{"formula": "hexagonal InZnY", "sg": "P6₃mc, no. 186", "xc": "DFT (r2SCAN)", "imaginary part of the interband dielectric function at 0.5 eV": 3.4, "imaginary part of the interband dielectric function at 0.75 eV": 2.9, "imaginary part of the interband dielectric function at 1 eV": 31, "imaginary part of the interband dielectric function at 1.25 eV": 26, "imaginary part of the interband dielectric function at 1.5 eV": 51, "imaginary part of the interband dielectric function at 2 eV": 20}
{"formula": "Sc2SiAs", "sg": "Cmcm", "xc": "DFT (r2SCAN)", "imaginary part of the interband dielectric function at 0.5 eV": 20, "imaginary part of the interband dielectric function at 0.75 eV": 18, "imaginary part of the interband dielectric function at 1 eV": 16, "imaginary part of the interband dielectric function at 1.25 eV": 17, "imaginary part of the interband dielectric function at 1.5 eV": 17, "imaginary part of the interband dielectric function at 2 eV": 13}